First-principles data

S2 Se2 Sn3 Te2 (P3m1)
functional: rev-vdW-DF2
E<sub>form</sub>: -0.27 eV atom⁻¹

Br3 In2 Na1 (C2/c), ordered C2 structure with 56% unlike-atom pairs
functional: HSE06 hybrid DFT
E<sub>form</sub>: -1.06 eV atom⁻¹

C1 N2 Zn1 (R-3m)
functional: r²SCAN+rVV10
remark: doubtful: it includes the strain energy of another functional's geometry
E<sub>form</sub>: -0.18 eV atom⁻¹

Cu2 Ge1 S2 Te2 Zn1 (C2)
functional: DFT (PBEsol)
E<sub>form</sub>: -0.29 eV atom⁻¹

Ga1 In3 N4 (P3m1)
functional: PBEsol+D3(BJ)
remark: doubtful: it includes the strain energy of another functional's geometry
E<sub>form</sub>: -0.15 eV atom⁻¹

Ag1 Ga1 Mn2 Se4 (I-42m)
functional: DFT (PBEsol)
remark: not the ground state
E<sub>form</sub>: -0.32 eV atom⁻¹

Bi2Si3Se9 (P63/m)
functional: r²SCAN+D3(BJ)
E<sub>form</sub>: -0.32 eV atom⁻¹

Cs2 F6 P1 (Fm-3m)
functional: mBEEF
E<sub>form</sub>: -2.65 eV atom⁻¹